[r2SCAN0] Ga3AlP3Sb in Amm2 (remark: doubtful: differences from other cells or methods may come from unequal k-meshes, smearings or other settings): calculated minimum direct band gap = 1.955 eV
[r2SCAN] Pt2Ta5Ti in P-4m2, #115: formation enthalpy = -0.52 eV per atom
[r2SCAN] BaLiOH in P4/nmm, #129: formation enthalpy = -1.66 eV per atom
[PBEsol] YLiSe2 in P4/mmm, #123, keeping the LiYS2 lattice: mean density of states in a window of roughly ±0.2 eV centred on EF = 0.141 states/eV per atom
[PBEsol] Ge3Pb3C2 in R3m, #160: mean density of states in a window of roughly ±0.2 eV centred on EF = 0.251 states/eV per atom, Voigt–Reuss–Hill shear modulus = 19.54 GPa, VRH-averaged elastic modulus E = 52.88 GPa, single-crystal elastic constant C11 = 116.0 GPa, single-crystal elastic constant C12 = 53.50 GPa, single-crystal elastic constant C13 = 19.73 GPa
[PBEsol] B2NP in P-4m2, #115, [001] axis strained by +2%, remaining dimensions unchanged: calculated minimum direct band gap = 0.374 eV
[rVV10] In4SnTe7 in P-3m1, #164: mean density of states in a window of roughly ±0.4 eV centred on EF = 0.406 states/eV per atom, Voigt–Reuss–Hill shear modulus = 11.30 GPa, VRH-averaged elastic modulus E = 30.67 GPa, single-crystal elastic constant C11 = 62.78 GPa, single-crystal elastic constant C12 = 29.17 GPa, single-crystal elastic constant C13 = 27.28 GPa
[r2SCAN] GaIrMg in I4mm, #107: frequency of the lowest Γ-point optical mode (negative values denote imaginary frequencies) = 168.2 cm^-1
[BEEF-vdW] Cu2YSi2 in I4/mmm, #139: volume = 15.9 Å³ per atom
[DD-RSH-CAM] HgCs2Rb2P2 in R-3m, #166: calculated band gap = 1.85 eV
[LDA] Zn3Hf in Pm-3m, #221: mean density of states in a window of roughly ±0.2 eV centred on EF = 0.607 states/eV per atom, ⟨vF⟩ = 4.849 10⁵ m/s
[PBEsol+SOC] Cu2TiY in P4/mmm, #123, keeping the YTiRu2 lattice: magnetic moment = 0.17 μB/atom
[PBEsol] W3NbMo2Ru3Ni3 in P-1 (remark: doubtful: the average over energy may be far from the value at the Fermi level itself, and can even change the other way): mean density of states in a window of roughly ±0.4 eV centred on EF = 0.656 states/eV per atom
[r2SCAN] MoTiSi3C5 in P3m1, #156: mean density of states in a window of roughly ±0.2 eV centred on EF = 0.299 states/eV per atom
[r2SCAN+D3(BJ)-ATM] ZrNb3O6 in R-3: hole effective mass mh* harmonically averaged over directions = 2.686 mₑ
[PBEsol] Zn6S3Se2Te in P3m1, +1.5% biaxial strain in the (0001) plane: strain energy Es = 3.923 meV/atom, ⟨σ∥⟩ (tension positive) = 1.896 GPa